crystal	system	method	remark	peak cross-section of the O K-edge absorption (1st of 3 peaks) [Mb]	peak cross-section of the O K-edge absorption (2nd of 3 peaks) [Mb]	peak cross-section of the O K-edge absorption (3rd of 3 peaks) [Mb]
amorphous InGaZnO4 (cooled at 270 K/ps)	O atom (of a hydroxyl; neighbours Zn at 2.03 Å (which has 4 O), Zn at 2.07 Å (4 O), In at 2.33 Å (6 O); H at 0.965 Å; 0.97 Å from the defect) at interstitial H (charge +1; as a hydroxyl; nearest metals Zn at 2.6 Å, Zn at 2.6 Å, Zn at 2.7 Å, In at 2.9 Å and Ga at 3.1 Å), 1 eV broadening, energy scale calibrated to ZnO's measured peak	r2SCAN with a full core hole	not checked against measurements; a learned potential made the glass	1.23	0.61	0.52